We ran HLE16 on zircon-type LuVO₄ (under uniaxial strain of -0.5% in the [110] direction) and found that its electron effective mass m* is 1.62 m_0.

We ran r2SCAN+D3(BJ) on C2H3N in P21/c and found that its electron effective mass m* is 2.07 m_0.